First-principles data

When the MgIn₂Ga(110) surface (I4̄m2, tetragonal) (8.8 Å thin film) is calculated with r2SCAN+D4, the calculated band gap is 0.0 eV.
When CaMg₂CdTeSe₃ (Immm, orthorhombic) is calculated with rMS-RPBEl (remark: doubtful: the cell and its end members may not have kept one structure), the energy of mixing from CaMg2CdSe4 and CaMg2CdTe4 in the I4/mmm structure is 32.93 meV/atom.
When Fe at the Mg position in orthorhombic MgSiO₃ perovskite (1-in-8 replacement) is calculated with PBEsol, the net spin moment of the cell is 4 μB and the largest spin moment on one atom is 3.406 μB.
When the Pd₃In(100) surface (Pmmn, orthorhombic) (6.9 Å thin film) is calculated with HSE06, the work function is 4.6 eV.
We ran MS-PBEl on a (110) film of LiCl (about 12 Å thick) and found that its ionization energy is 6.0 eV.
We ran TM on Zr substituting for Co in C15 NbCo2 (Fd-3m) (6.25% Zr) and found that its density of states within about 0.4 eV of the Fermi level is 1.444 states/eV per atom.
When a neutral missing Au atom (site 3 of 5) in Ca₄Au₅Si₃ (Cm, monoclinic) (supercell size: 36 atoms) is calculated with PBEsol (remark: doubtful: the average over energy may be far from the value at the Fermi level itself, and can even change the other way), the density of states within about 0.4 eV of the Fermi level is 0.354 states/eV per atom.
We ran r²SCAN on Cd substituting for In in NaAg2InCl6 (R3) (1 in 4) (remark: doubtful) and found that its net spin moment of the cell is 0.249 μB and its largest spin moment on one atom is 0.035 μB.